Calculated properties

Calculations on amorphous As42S58 with r²SCAN+rVV10 (remark: a learned potential made the glass) yield a harmonic heat capacity at 500 K of 0.480 J/g·K and a harmonic heat capacity at 600 K of 0.485 J/g·K.

Calculations on amorphous Fe0.82Ga0.06B0.12 with DFT (r2SCAN) (remark: a learned potential made the glass) yield a harmonic heat capacity at 500 K of 0.464 J/g·K and a harmonic heat capacity at 600 K of 0.471 J/g·K.

Calculations on amorphous Ge0.42Se0.23S0.35 with r²SCAN+rVV10 (remark: a learned potential made the glass) yield a harmonic heat capacity at 500 K of 0.404 J/g·K and a harmonic heat capacity at 600 K of 0.407 J/g·K.

With r²SCAN+rVV10, we obtain for amorphous Sn0.51Ga0.3Hf0.19O1.85 (remark: a learned potential made the glass) a harmonic heat capacity at 500 K of 0.436 J/g·K and a harmonic heat capacity at 600 K of 0.451 J/g·K.

With r²SCAN+rVV10, we obtain for amorphous Ge26Si18Se37Te19 (remark: a learned potential made the glass) a harmonic heat capacity at 500 K of 0.313 J/g·K and a harmonic heat capacity at 600 K of 0.315 J/g·K.

With r²SCAN+rVV10, we obtain for amorphous Si0.83P0.17O2.085 (remark: a learned potential made the glass) a harmonic heat capacity at 100 K of 0.262 J/g·K, a harmonic heat capacity at 150 K of 0.409 J/g·K, a harmonic heat capacity at 200 K of 0.534 J/g·K, a harmonic heat capacity at 250 K of 0.640 J/g·K, a harmonic heat capacity at 300 K of 0.730 J/g·K and a harmonic heat capacity at 400 K of 0.869 J/g·K.

With DFT (r2SCAN), we obtain for amorphous Fe57Si20P18B5 (remark: a learned potential made the glass) a harmonic heat capacity at 500 K of 0.543 J/g·K and a harmonic heat capacity at 600 K of 0.551 J/g·K.

Calculations on amorphous Ta0.39Nb0.31Hf0.18Ge0.12O2.35 with r²SCAN+rVV10 (remark: a learned potential made the glass) yield a harmonic heat capacity at 100 K of 0.148 J/g·K, a harmonic heat capacity at 150 K of 0.218 J/g·K, a harmonic heat capacity at 200 K of 0.273 J/g·K, a harmonic heat capacity at 250 K of 0.314 J/g·K, a harmonic heat capacity at 300 K of 0.346 J/g·K and a harmonic heat capacity at 400 K of 0.387 J/g·K.